First-principles data

Within r²SCAN+U, SrCa2MnAsF5 (P6_3mc, no. 186) is found to have a rigidity modulus of 32 GPa and a tensile modulus of 84 GPa.
Within r²SCAN+rVV10, GaBi (gallium bismuthide) (Pnnm, no. 58) is found to have a rigidity modulus of 20 GPa and a tensile modulus of 50 GPa.
In2SbSe5 (C2/m, no. 12) was studied in r²SCAN+rVV10, where its ΔEf equals -0.51 eV atom⁻¹.
Within r2SCAN, Cu2Zn2O3 (P6_3/mmc, no. 194) is found to have a crystallographic density Dx of 7.24 g/cm3, an energy above the convex hull of competing phases of 204 meV atom⁻¹, a cohesive energy of 3.70 eV atom⁻¹ and a N(EF) of 0.41 per eV per atom.